formula & symmetry & system & method & remark & result \\
\hline
chalcopyrite AgInS$_{2}$ & - & indium antisite on the sulfur site & r2SCAN with HSE06 band edges & further charges may be stable & unpaired electrons (charge +3) 0.00; unpaired electrons (charge +2) 1; unpaired electrons (charge +1) 0.00; unpaired electrons (charge 0) 1 \\
monoclinic Rb$_{2}$WO$_{4}$ & C2/m & cobalt incorporated on the tungsten sublattice & r2SCAN with HSE06 band edges & - & unpaired electrons (charge +1) 2; unpaired electrons (charge -2) 5 \\
BaTi2O5 & Pnma & Ta on Ti's site, site 4c at 0.27 0.25 0.9 & r2SCAN with HSE06 band edges & further charges may be stable & unpaired electrons (charge +1) 0.00; unpaired electrons (charge 0) 1 \\
orthorhombic BaGa$_{2}$Se$_{4}$ & Cccm & selenium antisite on the gallium site & r2SCAN+rVV10 with HSE06 band edges & - & unpaired electrons (charge +1) 0.00; unpaired electrons (charge 0) 1; unpaired electrons (charge -1) 0.00; unpaired electrons (charge -2) 1; unpaired electrons (charge -3) 0.00 \\
monoclinic BaAlNbO$_{5}$ & C2/c & vacancy on the niobium sublattice & r2SCAN with HSE06 band edges & further charges may be stable & unpaired electrons (charge +3) 0.00; unpaired electrons (charge -1) 0.00; unpaired electrons (charge -2) 1; unpaired electrons (charge -3) 0.00; unpaired electrons (charge -5) 0.00 \\
tetragonal SiS2 & I-42d & O on S's site & r2SCAN with HSE06 band edges & - & unpaired electrons (charge +1) 1; unpaired electrons (charge 0) 0.00; unpaired electrons (charge -2) 0.00 \\
monoclinic Cs$_{3}$Al$_{2}$Sb$_{3}$ & P2$_{1}$/m & native antimony interstitial & r2SCAN+rVV10 with HSE06 band edges & - & unpaired electrons (charge +1) 0.00; unpaired electrons (charge 0) 1; unpaired electrons (charge -1) 0.00 \\
Pb4Zr3TiO12 & P1 & Pb vacancy, site 1a at 0.24 0.5 0.74 & r2SCAN with HSE06 band edges & further charges may be stable & unpaired electrons (charge -1) 1; unpaired electrons (charge -2) 0.00 \\
MgZn2S3 & Imm2 & S vacancy, site 4d at 0 0.17 0.26 & r2SCAN with HSE06 band edges & - & unpaired electrons (charge +2) 0.00; unpaired electrons (charge 0) 0.00; unpaired electrons (charge -1) 1; unpaired electrons (charge -2) 0.00 \\
Ag2ZnSiS4 & Pc & Ag on Zn's site & r2SCAN with HSE06 band edges & further charges may be stable & unpaired electrons (charge 0) 1; unpaired electrons (charge -1) 0.00 \\
Na2HgO2 & I4/mmm & Hg on Na's site & r2SCAN with HSE06 band edges & - & unpaired electrons (charge +1) 0.00; unpaired electrons (charge 0) 1; unpaired electrons (charge -1) 0.00 \\
Zn2BeO3 & Imm2 & interstitial Zn & r2SCAN with HSE06 band edges & further charges may be stable & unpaired electrons (charge +2) 0.00; unpaired electrons (charge +1) 1 \\
NaGaO2 & Pna21 & Mg on Ga's site & r2SCAN with HSE06 band edges & further charges may be stable & unpaired electrons (charge 0) 1; unpaired electrons (charge -1) 0.00 \\
h-BN & - & native boron interstitial & r2SCAN+rVV10 with HSE06 band edges & The perfect crystal gains by a distortion that a defect or a carrier set off in another calculation, so it is probably unstable at 0 K, and these numbers are for the undistorted form & unpaired electrons (charge +3) 0.00; unpaired electrons (charge +2) 1; unpaired electrons (charge +1) 0.00; unpaired electrons (charge 0) 1; unpaired electrons (charge -1) 0.00 \\
hexagonal antiperovskite Ba$_{3}$SbN & - & native antimony interstitial & r2SCAN+rVV10 with HSE06 band edges & - & unpaired electrons (charge +2) 1; unpaired electrons (charge +1) 0.00; unpaired electrons (charge -1) 0.00 \\
α-Bi$_{2}$O$_{2}$(SeO$_{3}$) & - & vacancy on the bismuth sublattice, Wyck. 4c, x/a = 0.38, y/b = 0.25, z/c = 0.47 & r2SCAN+rVV10 with HSE06 band edges & further charges may be stable & unpaired electrons (charge +1) 2; unpaired electrons (charge 0) 1; unpaired electrons (charge -3) 0.00 \\